First-principles data

r²SCAN gives monoclinic Li<sub>4</sub>GeO<sub>4</sub> (C2/c, monoclinic) a net moment of 0.00 μB per atom. r2SCAN+rVV10 predicts that orthorhombic RuOCl<sub>2</sub> (Immm, orthorhombic) has a net moment of 0.00 μB per atom.